Calculated properties

crystal & case & functional & Fe–S distance for the bond formed in the reaction, in the product [Å] \\
\hline
α-cristobalite SiO$_{2}$(101) terminated by 4.9 non-geminal single silanol groups per nm² & reaction O-Fe(iPr-amd)* + H2S → O-Fe(SH)* + HiPr-amd (co-reactant's ligand exchange; following O-H* + Fe(iPr-amd)2 → O-Fe(iPr-amd)* + HiPr-amd; the grafted Fe is bonded to one O and one OH of the surface; iPr-amd = N,N'-diisopropylacetamidinato), cell cross-section 1.63 nm² parallel to the surface & r²SCAN+rVV10 & 2.23 \\